Calculated properties

| Compound | Space group | Method | Ratio of the best direction's lattice thermal conductivity to the worst's at 300 K by the Boltzmann equation in r2SCAN | Lattice thermal conductivity in its worst direction at 300 K by the Boltzmann equation in r2SCAN [W/(m K)] | Mean width of the phonons, as a share of their frequency, at 300 K by the Boltzmann equation in r2SCAN [%] | Lattice thermal conductivity in its best direction at 300 K by the Boltzmann equation in r2SCAN [W/(m K)] | Free path beyond which half of the heat is carried at 300 K by the Boltzmann equation in r2SCAN [nm] | Mean lattice thermal conductivity with one isotope of each element at 300 K by the Boltzmann equation in r2SCAN [W/(m K)] |
|---|---|---|---|---|---|---|---|---|
| tetragonal KLiSe | P4/nmm | r2SCAN | 2.01 | 2.29 | 1.9 | 4.59 | 15.0 | 4.01 |
| tetragonal KNaO | P4/nmm | r2SCAN | 1.63 | 1.54 | 5.7 | 2.50 | 1.8 | 2.18 |